Simulation summary

Compound & Symmetry & Case & Functional & Remark & Result \\
\hline
hafnium zirconate (HfZrO$_4$) & Pc & point defect v$_{\mathrm{O}}$, polar orthorhombic phase, Hf and Zr in alternate (001) planes, charge -1, spin 1/2, on the O site with 2 Hf and 2 Zr at a mean 2.19 Å, about C1 symmetry, nucleus: Zr with 6 O at 2.10 to 2.42 Å, with the most spin & HSE06 & not checked against measurements; the sign means little, as η is near 1 & ⁹¹Zr quadrupole coupling constant C$_Q$ -17.0 MHz; η$_{EFG}$ 0.91 \\
an N vacancy near the interface of Si3N4 on the polar faces of Al0.25Ga0.75N & - & 1.4 Å into the Al0.25Ga0.75N from interface 1, the metal face, (0001), of Al0.25Ga0.75N against Si3N4, total charge +1, reaction: the N vacancy + H2 → 2 H on its cations & HISS & one path at one site in one model; not checked against measurements & E$_{TS}$ − E$_{FS}$ 2.11 eV \\
clean Cu(111) surface & - & O atom (bonded to H and C) of intact adsorbed CF3COOH, coverage 1.14 per nm² & RPBE ΔSCF on r2SCAN+rVV10 geometries & its lab check passed, but had no case like this & O 1s core-level binding energy (CLBE, Fermi-level reference, aligned to one measured peak) 533.56 eV \\
magnesium monoxide (MgO) & - & point defect Ce$_{\mathrm{Mg}}$ & r²SCAN & - & d$_{min}$(Ce–O), q = +2 2.19 Å; cerium displacement from the lattice site in the +2 charge state 0.01 Å; d$_{min}$(Ce–O), q = +1 2.26 Å; cerium displacement from the lattice site in the +1 charge state 0.00 Å \\
Ru(0001)-(2×2) with 0.25 ML of O in hcp sites & - & C atom (bonded to 2 H and 2 C; one of 2 alike) of intact adsorbed (benzene)(1,3-cyclohexadiene)ruthenium, coverage 0.99 per nm² & r2SCAN+rVV10 & - & shortest C–H bond length 1.09 Å; longest C–H bond 1.10 Å; minimum C–C bond length 1.51 Å; longest C–C bond 1.53 Å; height relative to the topmost heavy atom of the surface before adsorption 2.6 Å \\
polar orthorhombic HfO$_2$ (space group 29) with a cation-site Ti fraction of 6.25% & - & (111) film at 0% biaxial strain, one quasi-random Hf30Ti2O64 cell, single domain, axis 1 the long one and 3 along the polarization as counted from fluorite & LDA & not checked against measurements & elastic stiffness constant C$_{44}$ 94 GPa; elastic stiffness constant C$_{55}$ 98 GPa; elastic stiffness constant C$_{66}$ 142 GPa \\
gas-phase abstraction Ti(N(CH3)2)4 + H → Ti(CH3NCH2)(N(CH3)2)3 + H2 & - & - & transition-state theory with Eckart tunneling on PBE0-D3(BJ)//ωB97X-D3(BJ) & not checked against measurements & log10 k$_{HPL}$ at 100 °C (k in cm³/molecule/s) -10.2; log10 k$_{HPL}$ at 200 °C (k in cm³/molecule/s) -10.2; log10 k$_{HPL}$ at 300 °C (k in cm³/molecule/s) -10.1; log10 k$_{HPL}$ at 400 °C (k in cm³/molecule/s) -10.1 \\
amorphous In-Ga-Zn oxide (In:Ga:Zn = 1:2:1) & - & O atom (neighbours Ga at 1.84 Å (which has 4 O), Ga at 1.92 Å (4 O), Zn at 2.03 Å (4 O); 2.14 Å from the defect) at an O vacancy (charge 0; the missing O was bonded to 1 In, 2 Ga and 1 Zn; nearest metals Ga at 1.6 Å, In at 1.7 Å, Ga at 2.1 Å, Zn at 2.5 Å and Zn at 3.6 Å) & r²SCAN & such values missed their lab check; a learned potential made the glass & oxygen-17 quadrupolar coupling C_Q 5.96 MHz; quadrupolar asymmetry 0.61 \\
gas-phase reaction TaF3Cl2 → TaF2Cl2 + F & - & - & a collision-limit estimate on CCSD(T)//PBE0-D3(BJ) & not checked against measurements & log10 k$_∞$ (s⁻¹), upper bound, 200 °C -43.7; log10 k$_∞$ (s⁻¹), upper bound, 300 °C -33.1; log10 k$_∞$ (s⁻¹), upper bound, 400 °C -25.5 \\
a-SiO$_2$ (4.1 OH/nm²) & - & band of the symmetric C-H stretch of CH3 bonded to C (one mode per cell) at the reacting site after the step O-H* + Si(nPr)Cl3 → O-Si(nPr)Cl2* + HCl, 1.5 nm² cell & r2SCAN+rVV10 & such values missed their lab check in r2SCAN+rVV10; one small patch, and a learned potential made the glass; the product may have lower forms & harmonic frequency 3020 cm-1; anharmonic frequency (Morse estimate) 2891 cm-1; vibrational wavenumber in the harmonic approximation with hydrogen exchanged for deuterium 2169 cm-1 \\
gaseous Ir(O2CH)3⁺ & - & doublet, cation of: tris(formato)iridium & ωB97X-D3(BJ) & - & distance from central Ir to ligand O 2.023 Å; minimum O-Ir-O angle 64 deg; largest ∠O–Ir–O 168 deg \\
amorphous InGaZnO4 of low density (5.53 g/cm³) & - & Ga atom (bonded to 4 O; 3.10 Å from the defect) at interstitial H (charge -1; as a hydroxyl; nearest metals In at 2.6 Å, Ga at 2.6 Å, Ga at 3.1 Å, In at 3.3 Å and Ga at 3.4 Å) & r²SCAN & not checked against measurements; a learned potential made the glass; metals trap two of the electrons, and in HSE06 such forms are almost never as stable as charge +1; without the cell's charged background, about 0.2 eV higher per unit of positive charge; with the core hole its sign may differ & initial-state contribution to the Ga 1s binding energy shift from the average over Ga atoms in the defect-free film 0.46 eV; Ga 1s binding energy shift in the initial-state approximation, relative to the same atom without the defect 0.08 eV \\